Simulation summary

[r2SCAN meta-GGA] AgRbC2 (P4_2/mmc), in the CsAgC2 lattice: calculated lowest direct bandgap = 2.999 eV
[r²SCAN-L] Nb2Lu2SiO9 (C2/m): calculated lowest direct bandgap = 0.487 eV